DFT results

In2SnSe4 in Pnma was studied in r²SCAN+rVV10, where its E_f equals -0.60 eV per atom.
ZrZn₁₆Ge₁₅As₈P₂₄ in P1 was studied in r²SCANh, where its E_f equals -0.29 eV per atom.
Within r²SCAN, NaHgPO₄ in Cmcm is found to have an E_f of -1.89 eV per atom.
Within r²SCAN+rVV10, thallium niobium fluoride (TlNbF₆) in R3̄ is found to have an E_f of -3.07 eV per atom.
aluminum germanide (Al₆Ge₅) in R3̄c was studied in r²SCAN, where its E_f equals 0.05 eV per atom.
Within r²SCANh, ordered GeTe₀.₅Se₀.₅ in R3̄m is found to have an E_f of -0.04 eV per atom.
Within r²SCANh, Ag₈Ga₇BSe₈S₈ in P1 is found to have an E_f of -0.57 eV per atom.
Within r²SCAN, Fe₂Co₃Al intermetallic in Cmmm is found to have an E_f of -0.32 eV per atom.
Within r²SCAN+rVV10, niobium palladium telluride (NbPdTe₂) in P2₁/c is found to have an E_f of -0.49 eV per atom.
barium zinc niobium oxide (Ba₃ZnNb₂O₉) in P3̄m1 was studied in PBE0, where its E_f equals -2.86 eV per atom.
Within r²SCAN, NaSr₆Nb(BO₃)₆ in R3̄ is found to have an E_f of -2.96 eV per atom.
Y3Pt4Ga7 in C2/m (no spin) was studied in r²SCAN+rVV10, where its E_f equals -0.96 eV per atom.
Within r²SCAN0, barium calcium hafnium oxide (BaCaHf₇O₁₆) in R3 is found to have an E_f of -3.78 eV per atom.
Within r²SCAN, Ba₃Pd₆In₅ intermetallic in Immm is found to have an E_f of -0.65 eV per atom.
Experiment gives MgS (niningerite, Fm-3m) a formation enthalpy of -348 kJ/mol, or -1.8 eV/atom (298.15 K). B4 MgS (spin polarization neglected) was studied in HSE06+D3, where its E_f equals -1.61 eV per atom.
Within r²SCAN, Ni₅GeAs in P4/mmm is found to have an E_f of -0.24 eV per atom.